Calculated properties

HSE06 run on V_O in a-In-Ga-Zn-O (In:Ga:Zn = 10:1:1), realization no. 6 of the 177-atom cell, electron chemical potential at the CBM, atomic reference ½O2 (remark: a learned potential made the glass; not checked against measurements; corrected for the glass's own relaxation) finished: formation plus migration energy for long-range diffusion, from the lowest-energy site, charge state +2 = 2.04 eV
HSE06 (relaxed in HSE06) run on interstitial hydrogen in amorphous indium gallium oxide (In:Ga = 1:5), realization no. 3 of the 180-atom cell, electron chemical potential at the CBM, atomic reference ½H2 (remark: a learned potential made the glass; the activation energy is too high, to judge by measurements) finished: formation plus migration energy for long-range diffusion, from the lowest-energy site, charge state +1 = 0.75 eV
DD-PBE0 run on interstitial hydrogen in amorphous indium gallium oxide (In:Ga = 2:1), realization no. 8 of the 180-atom cell, electron chemical potential at the CBM, atomic reference ½H2 (remark: a learned potential made the glass; the activation energy is too high, to judge by measurements) finished: formation plus migration energy for long-range diffusion, from the lowest-energy site, charge state +1 = 0.47 eV
HSE06 (relaxed in HSE06) run on V_O in a-In-Ga-Zn-O (In:Ga:Zn = 4:1:1), realization no. 2 of the 174-atom cell, electron chemical potential at the CBM, atomic reference ½O2 (remark: a learned potential made the glass; not checked against measurements; the highest saddle's energy is only estimated; corrected for the glass's own relaxation) finished: formation plus migration energy for long-range diffusion, from the lowest-energy site, charge state +2 = 3.25 eV
HSE06 (relaxed in HSE06) run on V_O in a-In-Ga-Zn-O (In:Ga:Zn = 1:1:4), realization no. 4 of the 156-atom cell, electron chemical potential at the CBM, atomic reference ½O2 (remark: a learned potential made the glass; not checked against measurements; the highest saddle's energy is only estimated) finished: formation plus migration energy for long-range diffusion, from the lowest-energy site, charge state +2 = 3.98 eV
HSE06 (relaxed in HSE06) run on oxygen vacancy in amorphous In–Zn–O (In:Zn = 1:3), realization no. 7 of the 153-atom cell, electron chemical potential at the CBM, atomic reference ½O2 (remark: a learned potential made the glass; not checked against measurements; corrected for the glass's own relaxation) finished: formation plus migration energy for long-range diffusion, from the lowest-energy site, charge state +2 = 2.45 eV
HISS run on oxygen vacancy in amorphous In–Ga–O (In:Ga = 1:1), realization no. 5 of the 180-atom cell, electron chemical potential at the CBM, atomic reference ½O2 (remark: a learned potential made the glass; not checked against measurements) finished: formation plus migration energy for long-range diffusion, from the lowest-energy site, charge state +2 = 4.32 eV
HSE06 run on interstitial H in amorphous In-Ga-Zn oxide (In:Ga:Zn = 1:1:2), 162-atom sample no. 7, Fermi level at the conduction band minimum, against ½H2 (remark: a learned potential made the glass; the activation energy is too high, to judge by measurements; corrected for the glass's own relaxation) finished: formation plus migration energy for long-range diffusion, from the lowest-energy site, charge state +1 = 0.35 eV
HISS run on an O vacancy in amorphous In-Zn oxide (In:Zn = 1:1), mean over samples, Fermi level at the conduction band minimum, against ½O2 (remark: a learned potential made the glass; not checked against measurements) finished: formation plus migration energy for long-range diffusion, from the lowest-energy site, charge state +2 = 3.83 eV
r²SCAN run on V_O in a-In-Ga-Zn-O (In:Ga:Zn = 4:2:3), realization no. 6 of the 168-atom cell, electron chemical potential at the CBM, atomic reference ½O2 (remark: a learned potential made the glass; not checked against measurements; corrected for the glass's own relaxation) finished: formation plus migration energy for long-range diffusion, from the lowest-energy site, charge state +2 = 3.02 eV
r²SCAN run on interstitial H in amorphous In2O3, 180-atom sample no. 4, Fermi level at the conduction band minimum, against ½H2 (remark: a learned potential made the glass; the activation energy is too high, to judge by measurements) finished: formation plus migration energy for long-range diffusion, from the lowest-energy site, charge state +1 = -0.45 eV
HISS run on interstitial H in amorphous In-Ga-Zn oxide (In:Ga:Zn = 5:1:3), mean over samples, Fermi level at the conduction band minimum, against ½H2 (remark: a learned potential made the glass; the activation energy is too high, to judge by measurements) finished: formation plus migration energy for long-range diffusion, from the lowest-energy site, charge state +1 = 0.42 eV
HSE06 run on V_O in a-In-Ga-Zn-O (In:Ga:Zn = 1:3:2), realization no. 7 of the 168-atom cell, electron chemical potential at the CBM, atomic reference ½O2 (remark: a learned potential made the glass; not checked against measurements) finished: formation plus migration energy for long-range diffusion, from the lowest-energy site, charge state +2 = 4.68 eV
DD-PBE0 run on interstitial H in amorphous InGaZnO4 of low density (4.75 g/cm³), 168-atom sample no. 5, Fermi level at the conduction band minimum, against ½H2 (remark: a learned potential made the glass; the activation energy is too high, to judge by measurements) finished: formation plus migration energy for long-range diffusion, from the lowest-energy site, charge state +1 = 1.36 eV
HSE06 run on interstitial hydrogen in amorphous gallium zinc oxide (Ga:Zn = 1:5), realization no. 2 of the 150-atom cell, electron chemical potential at the CBM, atomic reference ½H2 (remark: a learned potential made the glass; the activation energy is too high, to judge by measurements) finished: formation plus migration energy for long-range diffusion, from the lowest-energy site, charge state +1 = 0.46 eV
r²SCAN run on oxygen vacancy in amorphous In–Zn–O (In:Zn = 5:1), realization no. 7 of the 174-atom cell, electron chemical potential at the CBM, atomic reference ½O2 (remark: a learned potential made the glass; not checked against measurements; the highest saddle's energy is only estimated; corrected for the glass's own relaxation) finished: formation plus migration energy for long-range diffusion, from the lowest-energy site, charge state +2 = 1.62 eV
DD-PBE0 run on oxygen vacancy in amorphous Ga–Zn–O (Ga:Zn = 5:1), sample-averaged, EF = CBM, ½O2 reference (remark: a learned potential made the glass; not checked against measurements) finished: formation plus migration energy for long-range diffusion, from the lowest-energy site, charge state +2 = 6.28 eV
HISS run on interstitial H in amorphous In-Ga-Zn oxide (In:Ga:Zn = 3:1:1), 168-atom sample no. 5, Fermi level at the conduction band minimum, against ½H2 (remark: a learned potential made the glass; the activation energy is too high, to judge by measurements; the highest saddle's energy is only estimated) finished: formation plus migration energy for long-range diffusion, from the lowest-energy site, charge state +1 = 0.58 eV
r²SCAN run on V_O in a-In-Ga-Zn-O (In:Ga:Zn = 3:1:2), realization no. 1 of the 168-atom cell, electron chemical potential at the CBM, atomic reference ½O2 (remark: a learned potential made the glass; not checked against measurements; corrected for the glass's own relaxation) finished: formation plus migration energy for long-range diffusion, from the lowest-energy site, charge state +2 = 2.37 eV
HSE06 (relaxed in HSE06) run on V_O in a-In-Ga-Zn-O (In:Ga:Zn = 1:4:1), realization no. 5 of the 174-atom cell, electron chemical potential at the CBM, atomic reference ½O2 (remark: a learned potential made the glass; not checked against measurements) finished: formation plus migration energy for long-range diffusion, from the lowest-energy site, charge state +2 = 4.13 eV
HSE06 run on H interstitial in amorphous In-Ga-Zn-O (In:Ga:Zn = 2:3:1), realization no. 5 of the 174-atom cell, electron chemical potential at the CBM, atomic reference ½H2 (remark: a learned potential made the glass; the activation energy is too high, to judge by measurements) finished: formation plus migration energy for long-range diffusion, from the lowest-energy site, charge state +1 = 0.46 eV
r²SCAN run on oxygen vacancy in amorphous Ga–Zn–O (Ga:Zn = 1:2), sample-averaged, EF = CBM, ½O2 reference (remark: a learned potential made the glass; not checked against measurements) finished: formation plus migration energy for long-range diffusion, from the lowest-energy site, charge state +2 = 4.27 eV
DD-PBE0 run on oxygen vacancy in amorphous In–Zn–O (In:Zn = 2:1), realization no. 6 of the 168-atom cell, electron chemical potential at the CBM, atomic reference ½O2 (remark: a learned potential made the glass; not checked against measurements) finished: formation plus migration energy for long-range diffusion, from the lowest-energy site, charge state +2 = 3.08 eV
r²SCAN run on H interstitial in amorphous In-Ga-Zn-O (In:Ga:Zn = 2:1:2), realization no. 5 of the 161-atom cell, electron chemical potential at the CBM, atomic reference ½H2 (remark: a learned potential made the glass; the activation energy is too high, to judge by measurements) finished: formation plus migration energy for long-range diffusion, from the lowest-energy site, charge state +1 = -0.08 eV